Simulation summary

DFT (r2SCAN) predicts that Hf<sub>2</sub>Rh<sub>2</sub>Cu<sub>2</sub>InAl (P-4m2, no. 115) (remark: metallic, and in good metals electrons carry most of the heat) has a bulk over shear modulus of 3.37, a longitudinal sound speed of 4.61 km/s, a transverse sound speed of 2.13 km/s, a mean sound speed of 2.39 km/s, a Debye temperature of 284 K and a minimum lattice thermal conductivity of 0.78 W/(m K).

DFT (r2SCAN) gives Pd<sub>9</sub>PtCu<sub>2</sub> (P4/mmm, no. 123) (remark: metallic, and in good metals electrons carry most of the heat) a bulk over shear modulus of 3.38, a longitudinal sound speed of 4.58 km/s, a transverse sound speed of 2.11 km/s, a mean sound speed of 2.38 km/s, a Debye temperature of 290 K and a minimum lattice thermal conductivity of 0.83 W/(m K).

DFT (r2SCAN) gives Sc<sub>3</sub>CoIr<sub>2</sub>Sn<sub>3</sub> (P-62m, no. 189) (remark: metallic, and in good metals electrons carry most of the heat) a bulk over shear modulus of 1.87, a longitudinal sound speed of 4.97 km/s, a transverse sound speed of 2.77 km/s, a mean sound speed of 3.09 km/s, a Debye temperature of 351 K and a minimum lattice thermal conductivity of 0.85 W/(m K).

DFT (r2SCAN) predicts that Mg<sub>3</sub>Sc<sub>4</sub>S<sub>8</sub> (C2/m, no. 12) (remark: metallic, and in good metals electrons carry most of the heat) has a bulk over shear modulus of 1.47, a longitudinal sound speed of 7.15 km/s, a transverse sound speed of 4.27 km/s, a mean sound speed of 4.72 km/s, a Debye temperature of 529 K and a minimum lattice thermal conductivity of 1.2 W/(m K).

DFT (r2SCAN) gives PdTiS<sub>2</sub> (R-3m, no. 166) (remark: metallic, and in good metals electrons carry most of the heat) a bulk over shear modulus of 3.06, a longitudinal sound speed of 5.14 km/s, a transverse sound speed of 2.45 km/s, a mean sound speed of 2.76 km/s, a Debye temperature of 312 K and a minimum lattice thermal conductivity of 0.81 W/(m K).

DFT (r2SCAN) gives ScPdSi<sub>2</sub> (Cmcm, no. 63) (remark: metallic, and in good metals electrons carry most of the heat) a bulk over shear modulus of 2.24, a longitudinal sound speed of 6.33 km/s, a transverse sound speed of 3.35 km/s, a mean sound speed of 3.74 km/s, a Debye temperature of 438 K and a minimum lattice thermal conductivity of 1.1 W/(m K).

DFT (r2SCAN) gives MgRh<sub>4</sub>Zn<sub>2</sub>In (P4/mmm, no. 123) (remark: metallic, and in good metals electrons carry most of the heat) a bulk over shear modulus of 2.20, a longitudinal sound speed of 5.27 km/s, a transverse sound speed of 2.80 km/s, a mean sound speed of 3.13 km/s, a Debye temperature of 383 K and a minimum lattice thermal conductivity of 1.0 W/(m K).

r²SCAN+rVV10 predicts that TiTeSe<sub>4</sub> (C2/m, no. 12) has a bulk over shear modulus of 1.77, a longitudinal sound speed of 3.27 km/s, a transverse sound speed of 1.86 km/s, a mean sound speed of 2.07 km/s, a Debye temperature of 209 K and a minimum lattice thermal conductivity of 0.45 W/(m K).

DFT (r2SCAN) predicts that AgC<sub>4</sub>PN<sub>4</sub>F<sub>2</sub> (Pbcm, no. 57) has a bulk over shear modulus of 3.91, a longitudinal sound speed of 2.59 km/s, a transverse sound speed of 1.13 km/s, a mean sound speed of 1.28 km/s, a Debye temperature of 145 K and a minimum lattice thermal conductivity of 0.39 W/(m K).

DFT (r2SCAN) predicts that Ti2In5 (P4/mbm) (remark: metallic, and in good metals electrons carry most of the heat) has a bulk over shear modulus of 1.61, a longitudinal sound speed of 4.45 km/s, a transverse sound speed of 2.60 km/s, a mean sound speed of 2.88 km/s, a Debye temperature of 308 K and a minimum lattice thermal conductivity of 0.69 W/(m K).

DFT (r2SCAN) predicts that SrCaN<sub>2</sub> (C2/m, no. 12) has a bulk over shear modulus of 1.64, a longitudinal sound speed of 5.53 km/s, a transverse sound speed of 3.21 km/s, a mean sound speed of 3.56 km/s, a Debye temperature of 391 K and a minimum lattice thermal conductivity of 0.91 W/(m K).

DFT (r2SCAN) predicts that Sc<sub>2</sub>Mn<sub>3</sub>Ir (C2/m, no. 12) (remark: metallic, and in good metals electrons carry most of the heat) has a bulk over shear modulus of 1.50, a longitudinal sound speed of 5.02 km/s, a transverse sound speed of 2.98 km/s, a mean sound speed of 3.30 km/s, a Debye temperature of 388 K and a minimum lattice thermal conductivity of 0.95 W/(m K).